Simulation summary

formula  symmetry  functional  formation enthalpy [eV per atom]  experiment
WMn3B4  Pm  r2SCAN  -0.4  -
RbAgTe  P4/nmm  HSEsol  -0.7  -
TaV3Fe2B4  Amm2  r2SCAN  -0.7  -
monoclinic BaYb4O5  C2/m  r2SCAN  -3.0  -
trigonal CsAu3S2  P-3m1  r2SCAN  -0.6  -
monoclinic Rb2Al2H3  C2/m  r2SCAN  -0.2  -
La2MgFeO6  I4/m  PBE  -2.7  -
Cs2MgI4  Ama2  r2SCAN+rVV10  -1.5  -
trigonal K2ZrF6  P-3m1  PBE  -3.4  -
monoclinic U2Mn3FeGe4  C2/m  r2SCAN  -0.4  -
orthorhombic MoO2  Imm2  PBEsol  -1.9  MoO2 (P21/c): formation enthalpy -140 kcal/mol
ThNBr  P4/nmm  vdW-DF-cx  -2.1  -
tetragonal Y2RhPt5  I4122  PBE  -0.9  -
cubic Rb2NaTlF6  Fm-3m  PBE0  -2.5  -
rhombohedral Al4C3  -  r2SCAN+rVV10  -0.2  formation enthalpy -209 kJ/mol, or -0.309 eV/atom (298 K)
rhombohedral CaTiS2  R-3m  PBEsol  -1.7  -
orthorhombic Li3Al3Se4S2  Pna21  r2SCANh  -1.4  -
rhombohedral MgAl2Te4  R-3m  HSEsol  -0.7  -
rhombohedral Ba2Ru3Zn14  R-3m  r2SCAN  -0.2  -
tetragonal Ba(OH)Cl·2H2O  P4/nmm  r2SCAN+rVV10  -1.6  BaCl2Ba(OH)2(H2O)4 (phase not stated): formation enthalpy -3037.6 kJ/mol (298 K)
cubic TlMnCl3  -  HSE06+D3  -1.6  -
rhombohedral KTaSe3  R3m  r2SCAN  -0.9  -
tetragonal La2Ni2O5  P4/mmm  r2SCAN  -2.5  -
Hf2Co3Si4  Cmce  r2SCAN  -0.7  -